Be3Ni4Si in #229 was studied in r²SCAN, where its formation energy equals -0.48 eV atom⁻¹. KGeSb in #186 was studied in r2SCAN+rVV10, where its total magnetic moment per atom equals 0.00 μ_B/atom. Within PET-OMAD, Reuss's bound at 300 K (on a structure that the potential relaxed and DFT didn't), Os2TaTi in #225 is found to have a MLIP-predicted bulk modulus (Reuss average) at 300 K of 253 GPa. Within HSE, AuBi2GeTe5 in #10 is found to have a calculated energy gap of 0.43 eV. BeYCsSe3 in #63 was studied in HSE, where its calculated energy gap equals 2.93 eV. TlNa3F6 in #165 was studied in r²SCAN, where its total magnetic moment per atom equals 0.00 μ_B/atom. Within r²SCAN, lithium gallate (LiGaO2) in #141 is found to have an effective hole mass mh* along the direction of largest mass of 4.342 m₀ and a VB1–VB2 splitting at the VBM of 0.03 eV. Within GGA-PBE, Cu2LiP2 in #139 is found to have a total magnetic moment per atom of 0.00 μ_B/atom. NaSr4Nb3O12 in R-3 was studied in r²SCAN, where its mean atomic volume equals 13.4 Å3/atom. half-Heusler hafnium nickel tin in #216 was studied in r²SCAN, where its total magnetic moment per atom equals 0.00 μ_B/atom. Within r²SCAN, Au2Pd in #139 is found to have a total magnetic moment per atom of 0.00 μ_B/atom. Within r²SCAN, HfNaF5 in #63 is found to have a formation energy of -3.81 eV atom⁻¹. Within r²SCAN, La2Pd2I in C2/m is found to have a calculated energy gap of 0.00 eV. LaB2N3 in #8 (temperature: 300) was studied in r²SCAN, where its lattice contribution to the thermal conductivity at 300 K, maximized over direction (Boltzmann equation, r2SCAN functional) equals 28.19 W/(m K), its directionally averaged lattice thermal conductivity κl at 300 K for a monoisotopic composition (Peierls–Boltzmann equation, r2SCAN) equals 24.91 W/(m K), its four-phonon scattering rate of heat-carrying phonons normalized to their total rate at 300 K (Boltzmann equation, r2SCAN functional) equals 7 % and its phonon mean free path at 50% cumulative lattice thermal conductivity at 300 K (BTE, r2SCAN) equals 46.1 nm. CsSb2ClF6 in Cm was studied in r2SCAN+rVV10, where its density ρ equals 4.50 g/cm³ and its E_coh per atom equals 3.80 eV atom⁻¹. Cr2YNaO8 in #119 was studied in r²SCAN, where its formation energy equals -2.40 eV atom⁻¹.